Computed values

Crystal; Case; Method; Remark; Quadrupole coupling C_Q of ¹⁷O [MHz]
InGaZnO4 in the amorphous state; "O atom (bonded to 2 In and 2 Zn; 2.78 Å from the defect) at interstitial H (charge +1; as a hydroxyl; nearest metals Ga at 2.4 Å, Zn at 2.5 Å, Zn at 2.7 Å, Zn at 2.8 Å and Ga at 2.9 Å)"; HSE06 on r2SCAN geometries; "such values missed their lab check; a learned potential made the glass; includes a lasting rearrangement of the glass"; 3.19